## tetragonal BiGd$_2$O$_2$ in #139
r²SCAN results
density: 8.85 g cm⁻³
decomposition energy (negative if stable): -93 meV atom⁻¹
atomization energy per atom: 6.07 eV/atom
electronic density of states at the Fermi level N(E$_F$): 0.13 per eV per atom

## monoclinic VFe$_3$O$_6$ in #15
r2SCAN+U results
formation enthalpy: -1.87 eV/atom

## monoclinic IrSi$_3$As$_3$ in #8
r2SCAN+rVV10 results
shear modulus μ: 85 GPa
E-modulus: 207 GPa

## cubic Pb$_2$K$_2$S$_3$ in #199
HSE results
calculated smallest valence-to-conduction band separation at the same k-point: 2.27 eV

## orthorhombic TiCl$_2$F in #71
r²SCAN results
magnetic moment: 0.00 μ_B/atom

## rhombohedral Zn$_4$KSbAs$_2$ in #166
r²SCAN results
magnetic moment: 0.00 μ_B/atom

## cubic Cr$_4$Mn$_3$LaO$_{12}$ in #204
r2SCAN+U results
calculated bandgap energy: 1.87 eV

## Tl3CaBr5 in Pnma, no spin
r2SCAN+rVV10 results
formation enthalpy: -1.32 eV/atom